With rev-vdW-DF2, we obtain for interstitial fluorine beneath the stepped Mo(321) surface (adsorbate density 5.4 F nm⁻² (3/cell), lowest-energy subsurface position of the weakest-bound atom for depths down to 2.15 Å, remaining adsorbates on the surface) a vibrational wavenumber of F in the frozen host (lowest of its three modes) of 251 cm-1, a F vib. freq. (fixed host, 2nd highest of 3 modes) of 386 cm-1 and a frequency ν of the stiffest of the three localized F modes with the host held fixed of 544 cm-1. Calculations on an additional F atom in a-WSi2 (strongest binding site in one cell, Si neighbor distances 1.64/2.47/2.76 Å) with DFT-r2SCAN (remark: a most stable site has a host atom moved to another place, and a lower one may have been missed; a learned potential made the glass) yield a vibrational frequency ν_min of F (lowest of 3 modes, fixed host) of 202 cm-1, an intermediate of the three vibrational eigenfrequencies of the F atom in a static host of 231 cm-1 and a frequency of the highest of three localized F vibrations with the host held fixed of 598 cm-1. Calculations on interstitial F in the Rh(111) subsurface (6 F adatoms per cell (10.6 nm⁻²), the most weakly bound one moved to its preferred site between 2.15 and 4.3 Å deep while the rest remain adsorbed) with rev-vdW-DF2 (remark: metastable, as a structure with a displaced host atom lies lower) yield a vibrational wavenumber of F in the frozen host (lowest of its three modes) of 415 cm-1, a F vib. freq. (fixed host, 2nd highest of 3 modes) of 417 cm-1 and a frequency ν of the stiffest of the three localized F modes with the host held fixed of 552 cm-1. Calculations on atomic fluorine incorporated interstitially in tetragonal MoSi2 just below its Si-terminated (112) facet (1.2 fluorine atoms per nm², in the most stable of the sites lying up to 2.15 Å under the surface) with rev-vdW-DF2 (remark: a host atom moved far off its site) yield a vibrational wavenumber of F in the frozen host (lowest of its three modes) of 237 cm-1, a F vib. freq. (fixed host, 2nd highest of 3 modes) of 310 cm-1 and a frequency ν of the stiffest of the three localized F modes with the host held fixed of 442 cm-1. Calculations on an additional F atom in a-TaN (in one cell, at the most stable site, with nearby atoms Ta 2.16, Ta 2.16, N 2.50 Å away) with DFT-r2SCAN (remark: a learned potential made the glass) yield a vibrational frequency ν_min of F (lowest of 3 modes, fixed host) of 241 cm-1, an intermediate of the three vibrational eigenfrequencies of the F atom in a static host of 290 cm-1 and a frequency of the highest of three localized F vibrations with the host held fixed of 403 cm-1. Calculations on subsurface interstitial F under the Si-terminated tetragonal WSi2(112) surface (1.2 F atoms/nm², most stable site 2.15 to 4.3 Å deep) with rev-vdW-DF2 (remark: metastable, as a structure with a displaced host atom lies lower) yield a vibrational wavenumber of F in the frozen host (lowest of its three modes) of 335 cm-1, a F vib. freq. (fixed host, 2nd highest of 3 modes) of 367 cm-1 and a frequency ν of the stiffest of the three localized F modes with the host held fixed of 383 cm-1. Calculations on an additional F atom in a-Ti35Al15N50 (in one cell, at the highest saddle of the easiest endless path, with nearby atoms Ti 1.91, Al 1.93, Ti 2.41 Å away) with DFT-r2SCAN (remark: a learned potential made the glass; no mode is imaginary here, as the unstable one also moves the host) yield a vibrational frequency ν_min of F (lowest of 3 modes, fixed host) of 33 cm-1, an intermediate of the three vibrational eigenfrequencies of the F atom in a static host of 379 cm-1 and a frequency of the highest of three localized F vibrations with the host held fixed of 550 cm-1. With DFT-r2SCAN, we obtain for an additional F atom in a-WN (in one cell, at the most stable site, with nearby atoms W 2.05, W 2.10, N 2.38 Å away) (remark: a learned potential made the glass) a vibrational frequency ν_min of F (lowest of 3 modes, fixed host) of 202 cm-1, an intermediate of the three vibrational eigenfrequencies of the F atom in a static host of 416 cm-1 and a frequency of the highest of three localized F vibrations with the host held fixed of 486 cm-1. Calculations on an extra F atom in amorphous Ti37Al27C36 (in one cell, at the most stable site, with nearby atoms Ti 2.06, Ti 2.16, Ti 2.22, Ti 2.31 Å away) with DFT-r2SCAN (remark: a most stable site has a host atom moved to another place, and a lower one may have been missed; a learned potential made the glass) yield a vibrational frequency ν_min of F (lowest of 3 modes, fixed host) of 252 cm-1, an intermediate of the three vibrational eigenfrequencies of the F atom in a static host of 299 cm-1 and a frequency of the highest of three localized F vibrations with the host held fixed of 382 cm-1. Calculations on subsurface interstitial F under the Al/Sc-terminated Al3Sc(111) surface (1.1 F atoms/nm², most stable site 2.15 to 4.3 Å deep) with rev-vdW-DF2 yield a vibrational wavenumber of F in the frozen host (lowest of its three modes) of 189 cm-1, a F vib. freq. (fixed host, 2nd highest of 3 modes) of 244 cm-1 and a frequency ν of the stiffest of the three localized F modes with the host held fixed of 282 cm-1. With rev-vdW-DF2, we obtain for subsurface F interstitial at the Si-terminated TaSi2(10-12) surface (1.0 fluorine atoms per nm², in the most stable of the sites lying up to 2.15 Å under the surface) (remark: a host atom moved far off its site) a vibrational wavenumber of F in the frozen host (lowest of its three modes) of 256 cm-1, a F vib. freq. (fixed host, 2nd highest of 3 modes) of 267 cm-1 and a frequency ν of the stiffest of the three localized F modes with the host held fixed of 376 cm-1. With rev-vdW-DF2, we obtain for interstitial F in the Ir(111) subsurface (3 F adatoms per cell (5.2 nm⁻²), the most weakly bound one moved to its preferred site between 2.15 and 4.3 Å deep while the rest remain adsorbed) (remark: metastable, as a structure with a displaced host atom lies over 1 eV lower) a vibrational wavenumber of F in the frozen host (lowest of its three modes) of 418 cm-1, a F vib. freq. (fixed host, 2nd highest of 3 modes) of 436 cm-1 and a frequency ν of the stiffest of the three localized F modes with the host held fixed of 521 cm-1.